{"compound": "ScGa₂AlO₆", "space_group": "R3", "system": "-2.4% strain applied along the [0001] axis", "method": "PBEsol", "effective mass of electrons [m_e]": 0.38}
{"compound": "Cd₃Zn₂S₄Se", "space_group": "R3m", "method": "r2SCAN", "effective mass of electrons [m_e]": 0.15}
{"compound": "Ge₃SiO₈", "space_group": "Immm", "system": "-3.6% [100] uniaxial strain, lateral dimensions fixed", "method": "LDA", "effective mass of electrons [m_e]": 0.36}
{"compound": "Sr2ZrTiO6", "space_group": "P4/mcc", "method": "PBEsol", "effective mass of electrons [m_e]": 0.79}
{"compound": "ScSb₃Te₆", "space_group": "R3m", "method": "PBE+D3(BJ)", "remark": "doubtful: the gap is so narrow that the bands may be inverted", "effective mass of electrons [m_e]": 0.65}
{"compound": "GaSc₂BN₄", "space_group": "Pm", "system": "fixed GaAl₂BN₄ cell", "method": "PBEsol", "effective mass of electrons [m_e]": 0.61}
{"compound": "Cu2AlGaO4", "space_group": "P-3m1", "system": "-1.6% biaxial strain in the (10-10) plane", "method": "PBE", "effective mass of electrons [m_e]": 0.54}
{"compound": "NiO", "space_group": "R-3m", "system": "+2.4% uniaxial strain along [0001], other dimensions held", "method": "PBEsol", "remark": "doubtful: the k-points may have missed a band edge, or a crossing of bands", "effective mass of electrons [m_e]": 0.90}
{"compound": "alpha-Si₃N₄", "system": "(0001) in-plane biaxial strain of +1%", "method": "PBE", "effective mass of electrons [m_e]": 0.72, "measured": "Si3N4 (amorphous): electron mass = 0.5 m_e (film, approximate value)"}
{"compound": "KHF₂", "space_group": "I4/mcm", "system": "+1.5% [100] uniaxial strain, lateral dimensions fixed", "method": "PBE", "effective mass of electrons [m_e]": 0.57}
{"compound": "Ga₂PAs", "space_group": "Cm", "system": "-0.8% strain applied along the [001] axis", "method": "GLLB-SC", "effective mass of electrons [m_e]": 0.17}
{"compound": "tetragonal BaTiO₃", "space_group": "P4mm", "system": "(100) in-plane biaxial strain of +3%", "method": "PBEsol", "effective mass of electrons [m_e]": 0.65, "measured": "unstrained BaTiO3 (P4mm): electron mass = 6.5 m_e"}
{"compound": "KRbSeBr₆", "space_group": "P4₂/mmc", "method": "PBE", "effective mass of electrons [m_e]": 0.41}
{"compound": "ScAlNb₂O₈", "space_group": "Cm", "method": "PBE", "effective mass of electrons [m_e]": 1.17}
{"compound": "SnGeO₄", "space_group": "Pnc2", "system": "(001) in-plane biaxial strain of -3%", "method": "PBEsol", "effective mass of electrons [m_e]": 0.21}
{"compound": "InGaN2", "space_group": "Cm", "system": "+1.5% uniaxial strain along [010], other dimensions held", "method": "PBE", "effective mass of electrons [m_e]": 0.05}
{"compound": "LiYPCl", "space_group": "R3m", "system": "+2.25% biaxial strain in the (0001) plane", "method": "LDA", "effective mass of electrons [m_e]": 0.82}
{"compound": "BaFCl", "space_group": "P4/nmm", "system": "+1.5% biaxial strain in the (001) plane", "method": "PBEsol", "effective mass of electrons [m_e]": 0.55}
{"compound": "Mn₂BiBr", "space_group": "P3m1", "method": "PBE", "effective mass of electrons [m_e]": 0.36}
{"compound": "SnSiO4", "space_group": "C2", "method": "RPBE", "effective mass of electrons [m_e]": 0.65}
{"compound": "HfZrO₄", "space_group": "Pc", "method": "PBEsol", "effective mass of electrons [m_e]": 1.86}
{"compound": "Bi₂Se₂ICl", "space_group": "Pmn2₁", "method": "r2SCAN+D3(BJ)", "effective mass of electrons [m_e]": 0.35}
{"compound": "InAl₃B₂N₆", "space_group": "P3m1", "method": "LDA", "effective mass of electrons [m_e]": 0.53}
{"compound": "ScTaO₄", "space_group": "P4̄m2", "method": "LDA", "remark": "doubtful", "effective mass of electrons [m_e]": 0.62}